VCo2Ga3 (P4/mmm)
functional: HSE06
D(E) averaged from about 0.4 eV below to about 0.4 eV above EF: 0.316 states/eV per atom

Al4Pd3PtLa2 (P-4m2), Ni substituting for Al (site 2 of 3), 1-in-16 replacement
functional: r2SCAN
D(E) averaged from about 0.4 eV below to about 0.4 eV above EF: 0.678 states/eV per atom

HfGaS (P4/nmm)
functional: PBEsol
D(E) averaged from about 0.4 eV below to about 0.4 eV above EF: 0.365 states/eV per atom

Al6RhIr5 (Cmmm), neutral Rh-on-Ir antisite (site 2 of 3), 36 atoms/cell
functional: r2SCAN
D(E) averaged from about 0.4 eV below to about 0.4 eV above EF: 0.281 states/eV per atom

CaMgIn (Pnma)
functional: OFR2
D(E) averaged from about 0.4 eV below to about 0.4 eV above EF: 0.599 states/eV per atom

Heusler SnPd2Ti (Fm-3m), Ag substituting for Pd, 1-in-16 replacement
functional: r2SCAN+rVV10
D(E) averaged from about 0.4 eV below to about 0.4 eV above EF: 0.572 states/eV per atom

Hf6CuZn5 (C2/m), neutral Hf vacancy (next to 1 Cu and 7 Zn), 24-atom cell
functional: HSE06
D(E) averaged from about 0.4 eV below to about 0.4 eV above EF: 0.605 states/eV per atom

Hf2Zr2CN (Cmmm), Se substituting for N, 1 in 4
functional: r2SCAN
D(E) averaged from about 0.4 eV below to about 0.4 eV above EF: 0.464 states/eV per atom

NbGe2 (P6422), Ti substituting for Nb, 1 in 9
functional: HSE12
D(E) averaged from about 0.4 eV below to about 0.4 eV above EF: 0.257 states/eV per atom

Zn8Hf3Sc (P3m1), neutral Hf vacancy (next to 4 Hf and 12 Zn), 36 atoms/cell
functional: SOGGA
D(E) averaged from about 0.4 eV below to about 0.4 eV above EF: 0.808 states/eV per atom

tetragonal Nb4N3, Hf substituting for Nb (5-fold site), 1-in-20 replacement
functional: r2SCAN
D(E) averaged from about 0.4 eV below to about 0.4 eV above EF: 0.382 states/eV per atom

Ga3Co2Ca (Cmcm), Cd substituting for Ga (9-fold site), 1-in-12 replacement
functional: HISS
D(E) averaged from about 0.4 eV below to about 0.4 eV above EF: 0.377 states/eV per atom

Zr4CN3 (P4/mmm), Ge substituting for C, 1-in-4 replacement
functional: HISS
D(E) averaged from about 0.4 eV below to about 0.4 eV above EF: 0.246 states/eV per atom

CuSr2O3 (Immm)
functional: vdW-DF-cx+U
D(E) averaged from about 0.4 eV below to about 0.4 eV above EF: 0.128 states/eV per atom

Bi3Sr5 (P6_3/mcm), Ge substituting for Bi, 1-in-12 replacement
functional: HSE06
D(E) averaged from about 0.4 eV below to about 0.4 eV above EF: 0.226 states/eV per atom

La2In (Pnma)
functional: r2SCAN
D(E) averaged from about 0.4 eV below to about 0.4 eV above EF: 1.071 states/eV per atom